Simulation summary

Calculations on a slab model of the (100) surface of Au2 Zr1 (about 7 Å thick, with Cu for the outermost Au) with r²SCAN yield a total magnetic moment per atom of 0.19 Bohr magnetons per atom.
With AM05, we obtain for the (010) surface of MgHgS2 (Pna21) (12.2 Å film) a CBM depth below vacuum of 3.98 eV.